Simulation summary

monoclinic ZrO2 (P21/c), Ga on Zr's site next to N on O's site, charge +1, spin 1/2, on the O site with 3 Zr at a mean 2.09 Å, about C1 symmetry, nucleus: Zr with 6 O at 2.03 to 2.30 Å and 1 N at 2.23 Å, 2.23 Å from the atom with the most spin
functional: PBEsol on HSE06 geometries
remark: this charge is never the stable one
⁹¹Zr nuclear quadrupole coupling constant (NQCC): -52.0 MHz
net spin within the atom's Voronoi cell: -0.009 electrons

HfZrO4 (Pc), Mg on Hf's site next to Sr on Hf's site, polar orthorhombic phase, Hf and Zr in alternate (001) planes, charge -1, spin 1/2, about C1 symmetry, nucleus: Zr with 7 O at 2.04 to 2.50 Å, 3.46 Å from the atom with the most spin
functional: r2SCAN on HSE06 geometries
remark: this charge is never the stable one
⁹¹Zr nuclear quadrupole coupling constant (NQCC): -64.8 MHz
net spin within the atom's Voronoi cell: -0.003 electrons